DFT results

Ni3Li2F8 in C2/m by HSE06 -> theoretical minimum vertical gap between the valence and conduction bands 6.08 eV